DFT results

(001)-oriented CaSnP surface in No. 129, outermost layer Ca, subsurface P
functional: r²SCAN+rVV10
displacement of surface calcium atoms away from the middle of the slab: -0.17 Å

(001)-oriented KPO2F2 surface in No. 62, outermost layer 2 F, subsurface K
functional: r2SCAN
displacement of surface fluorine atoms away from the middle of the slab: 0.10 Å

(20-1)-oriented In2F3 surface in No. 12, outermost layer F, subsurface In
functional: r2SCAN
displacement of surface fluorine atoms away from the middle of the slab: -0.15 Å

(010)-oriented Sc2Mn2GeSiC surface in No. 8, outermost layer Sc2Mn2GeSiC, subsurface Sc2Mn2GeSiC
functional: r2SCAN
displacement of surface scandium atoms away from the middle of the slab: -0.27 Å
displacement of surface manganese atoms away from the middle of the slab: 0.13 Å
displacement of surface carbon atoms away from the middle of the slab: -0.23 Å
displacement of surface germanium atoms away from the middle of the slab: 0.30 Å
displacement of surface silicon atoms away from the middle of the slab: 0.14 Å

(0001)-oriented Ba3Mn2O8 surface in No. 166, outermost layer Ba, subsurface 3 O
functional: r²SCAN+U
displacement of surface barium atoms away from the middle of the slab: -0.14 Å

(001)-oriented CsCd4As3 surface in No. 123, outermost layer a half layer of Cs, subsurface As
functional: r²SCAN+rVV10
displacement of surface cesium atoms away from the middle of the slab: -0.40 Å

(11-2)-oriented La5Sn2O12 surface in No. 12, outermost layer O, subsurface SnO4, O and 5 La
functional: r2SCAN
displacement of surface oxygen atoms away from the middle of the slab: 0.00 Å

(101)-oriented Zr2NbZn surface in No. 123, outermost layer a half layer of Nb, subsurface Zr
functional: r2SCAN
displacement of surface niobium atoms away from the middle of the slab: -0.33 Å

BaGe2 in Pnma, (100) surface, ending in Ba over Ge
functional: r2SCAN
displacement of surface barium atoms away from the middle of the slab: -0.22 Å

(10-10)-oriented SiP2O7 surface in No. 176, outermost layer 2 O (out of P2O3), subsurface P2O (out of P2O3) and 2 O
functional: r2SCAN
displacement of surface oxygen atoms away from the middle of the slab: 0.11 Å

(100)-oriented MgHf2Pt2 surface in No. 127, outermost layer a half layer of Mg, subsurface Pt
functional: r2SCAN
displacement of surface magnesium atoms away from the middle of the slab: -0.23 Å

(010)-oriented Sr2GeN2 surface in No. 64, outermost layer Sr, subsurface N
functional: r2SCAN
displacement of surface strontium atoms away from the middle of the slab: -0.07 Å

V2WO6 in P42/mnm, (001) surface, ending in VO2 over WO2
functional: r²SCAN+U
displacement of surface oxygen atoms away from the middle of the slab: -0.03 Å
displacement of surface vanadium atoms away from the middle of the slab: -0.23 Å

(0001)-oriented SrPdTeO6 surface in No. 149, outermost layer a half layer of Sr, subsurface 3 O
functional: r2SCAN
displacement of surface strontium atoms away from the middle of the slab: -0.46 Å

(10-14)-oriented RbLuS2 surface in No. 166, outermost layer S, subsurface RbLu
functional: r²SCAN+rVV10
displacement of surface sulfur atoms away from the middle of the slab: 0.00 Å

(11-1)-oriented DyTaO4 surface in No. 13, outermost layer O, subsurface 2 O
functional: r2SCAN
displacement of surface oxygen atoms away from the middle of the slab: 0.09 Å

(100)-oriented Pr3RuI3 surface in No. 11, outermost layer I, subsurface I and Pr
functional: r²SCAN+rVV10
displacement of surface iodine atoms away from the middle of the slab: 0.03 Å

(100)-oriented ScB4 surface in No. 127, outermost layer ScB, subsurface B
functional: r2SCAN
displacement of surface boron atoms away from the middle of the slab: 0.01 Å
displacement of surface scandium atoms away from the middle of the slab: -0.21 Å

(110)-oriented AgNTe2 surface in No. 65, outermost layer a half layer of Te, subsurface Ag, pattern: 2 of 2 that end so
functional: r²SCAN+rVV10
displacement of surface tellurium atoms away from the middle of the slab: -0.12 Å

(001)-oriented Rb2O2 surface in No. 71, outermost layer Rb, subsurface 2 O
functional: r2SCAN
displacement of surface rubidium atoms away from the middle of the slab: -0.26 Å

(100)-oriented Mg4RhPd surface in No. 123, outermost layer a half layer of Mg2Pd, subsurface Mg2Rh
functional: r2SCAN
displacement of surface palladium atoms away from the middle of the slab: -0.08 Å

(110)-oriented L21 Co2TiSn surface, outermost layer Co2TiSn, subsurface Co2TiSn
functional: r2SCAN
displacement of surface cobalt atoms away from the middle of the slab: -0.12 Å
displacement of surface titanium atoms away from the middle of the slab: -0.09 Å
displacement of surface tin atoms away from the middle of the slab: 0.21 Å

(100)-oriented Y4N2Te3 surface in No. 14, outermost layer Te, subsurface Te and Y
functional: r²SCAN+rVV10
displacement of surface tellurium atoms away from the middle of the slab: -0.11 Å

(10-11)-oriented SrCuF6 surface in No. 166, outermost layer a half layer of Sr, subsurface 2 F
functional: r2SCAN
displacement of surface strontium atoms away from the middle of the slab: -0.58 Å

La2InGa in P4/mmm, (102) surface, ending in La2InGa over La2InGa
functional: r2SCAN
displacement of surface indium atoms away from the middle of the slab: -0.09 Å
displacement of surface gallium atoms away from the middle of the slab: -0.20 Å

(20-1)-oriented NiMn4O8 surface in No. 12, outermost layer a half layer of Ni, subsurface 2 O
functional: r²SCAN+U
displacement of surface nickel atoms away from the middle of the slab: -0.26 Å

(100)-oriented CuAu-type CuInSe2 surface, outermost layer a half layer of InSe, subsurface CuSe
functional: r²SCAN+rVV10
displacement of surface indium atoms away from the middle of the slab: -0.97 Å
displacement of surface selenium atoms away from the middle of the slab: 0.43 Å

(001)-oriented Fe5Ga2Si surface in No. 139, outermost layer Ga, subsurface 2 Fe
functional: r2SCAN
displacement of surface gallium atoms away from the middle of the slab: -0.25 Å

LaRu3Si2 in P6/mmm, (10-10) surface, ending in half a plane of LaRu over Si
functional: r2SCAN
displacement of surface lanthanum atoms away from the middle of the slab: -0.47 Å
displacement of surface ruthenium atoms away from the middle of the slab: -0.08 Å

(20-1)-oriented Bi2RuO6 surface in No. 12, outermost layer O, subsurface O, O and RuO
functional: r2SCAN
displacement of surface oxygen atoms away from the middle of the slab: 0.29 Å

Dy2Cu(SO4)2(TeO3)2 in P-1, (010) surface, ending in O over O and Te
functional: r2SCAN
displacement of surface oxygen atoms away from the middle of the slab: -0.17 Å

(111)-oriented double perovskite NaBa2OsO6 surface, outermost layer a half layer of Na, subsurface Ba
functional: r2SCAN
displacement of surface sodium atoms away from the middle of the slab: -0.08 Å